* a-ZrO2/a-SiO2 stack, interface ID: 2: HISS (remark: one small model of the interface; the same calculation in HSE06 missed its lab check) hole barrier from the VBM of amorphous ZrO2 to the VBM of amorphous SiO2 (valence band offset) 0.58 eV, conduction band offset, EC(a-SiO2) − EC(a-ZrO2) 2.10 eV
* α-quartz SiO2(0001) with initially 9.7 Q2 silanols (OH groups) per nm², after 1.4 HF per nm² have adsorbed, removal of one surface atom as H2O(g), simulation cell with a 1.44 nm² cross-section parallel to the surface: r2SCAN+rVV10 (remark: not checked against measurements; an upper bound) removal energy at the easiest site found, with any ligands taken from the surface 0.70 eV
* reaction CFCl2Br(g) + e⁻ → CCl2Br⁺(g) + F(g) + 2e⁻: CCSD(T)//ωB97X-D3(BJ) thermochemical threshold at 0 K 12.45 eV
* non-crystalline InGaZnO4 formed by cooling at 270 kelvin per picosecond, O atom (neighbours Zn at 1.98 Å (which has 4 O), Zn at 2.18 Å (4 O), In at 2.21 Å (6 O), In at 2.25 Å (6 O); 1.75 Å from the defect) at an O vacancy holding one H (charge +1; as H on metal; the missing O was bonded to 1 In, 1 Ga and 2 Zn; nearest metals Ga at 1.9 Å, Zn at 2.0 Å, In at 2.1 Å, Zn at 2.6 Å and Ga at 3.5 Å): r2SCAN ΔSCF (remark: not checked against measurements; a learned potential made the glass; without the cell's charged background, about 0.2 eV higher per unit of positive charge) core-electron binding energy shift ΔCEBE of O 1s from the O mean in the defect-free film -0.30 eV
* one Fe atom on free-standing graphene with a six-atom hole (one ring), where it lands: r2SCAN+rVV10 Bader charge of Fe 1.01 e, Hirshfeld magnetic moment of Fe 3.04 μB, total spin moment M_tot 2 μB, shortest Fe-C distance 1.91 Å
* (3NH2 + NH3)/AlN(0001) with one adsorbate on each top-layer Al, surface Al atom (bonded to 3 N, and to Cl of the adsorbate; 2.0 Å below the adsorbate-free surface's top heavy atom) beside reacted SiCl4 (split into Cl3H2NSi (with NH2 from the slab, with no bond to the surface) and Cl (on Al)), surface coverage 1.00 nm⁻²: HSE06 ΔSCF on r2SCAN+rVV10 geometries (remark: its lab check passed, but had no case like this; the slab has an unscreened polarization field; the slab's own field lowers the top's lines by roughly 0.55 eV against the substrate's; other products may be lower) binding energy offset of the aluminum 2p3/2 photoemission peak from the substrate's own peak 0.13 eV
* a free-standing (-111) film of 4 cation layers cut from monoclinic (P21/c) ZrO2, bare: r2SCAN+rVV10 (remark: the same calculation in HSE06 missed its lab check; the k-mesh can miss a band edge) depth of the bulk valence band maximum below the average of the two surface vacuum levels 7.16 eV
* freestanding (001)-oriented tetragonal HfO2 (P42/nmc) thin film with a thickness of 4 cation layers, indices for (a, b, c) = (3.6, 3.6, 5.2) Å, 2 H2O(ads) per 25 Å² on each side: HSE06 on r2SCAN+rVV10 geometries (remark: the same calculation in r2SCAN+rVV10 missed its lab check; the film left that phase as it relaxed, and what it became depends on the search) reaction energy per H2O taken up by the bare film (negative if exothermic) -1.192 eV